Simulation summary

Task: estimate the r2SCAN result for an extra Ba atom in amorphous Si3N4 (charge +2, mean over cells' lowest sites) (remark: a learned potential made the glass; the guest binds to a flaw of the glass in some cells).
Answer: net atomic charge of Ba from Bader analysis 1.51 e and net spin moment 0 μB

Task: estimate the r2SCAN result for an extra Ba atom in fluorosilicate glass (SiOF) with 7% F (charge 0, mean over cells' lowest sites) (remark: the glass is a bond-switching model).
Answer: net atomic charge of Ba from Bader analysis 1.67 e and net spin moment 0 μB

Task: estimate the r2SCAN result for an additional barium atom in the amorphous InGaZnO4 matrix (charge state q = +2, arithmetic mean over cells) (remark: a learned potential made the glass).
Answer: Bader charge of barium (Ba) at the saddle point of the diffusion hop 1.57 e, total magnetisation at the diffusion saddle point 0 μB, Ba nearest-neighbor distance at the top of the migration barrier 2.43 Å and transition-state strain energy of the glass matrix for migration 5.97 eV